First-principles data

r2SCAN+rVV10 run on triclinic C14H10O2N4 (P-1, #2) finished: average Bader charge of C = 0.48 e, average Bader charge of H = 0.09 e, average Bader charge of O = -1.19 e, average Bader charge of N = -1.29 e